First-principles data

Task: estimate the r2SCAN+rVV10 result for a Mo atom (bonded to 5 Cl) of intact adsorbed MoCl5 on p(2×1)-O/Mo(110) (0.5 ML, threefold hollow) (at a coverage of 0.89/nm²) (remark: partly dissociated, with a bond stretched by over 18%; at best metastable, as a reacted form is lower).
Answer: Mo-Cl bond length (min) 2.23 angstrom, maximum Mo–Cl bond length 2.66 angstrom and height above the topmost non-hydrogen atom of the adsorbate-free surface 3.0 angstrom